With LDA, we obtain for PbTe2 [I4/mcm] ([110], [001] shear strain component = +6.75%) a lowest optical phonon at the zone centre (negative if imaginary) of -28.42 cm⁻¹.

With HSE06, we obtain for RbLiMg3O4 [Cm] (lattice fixed to that of RbLiCd3O4) a lowest optical phonon at the zone centre (negative if imaginary) of 55.77 cm⁻¹.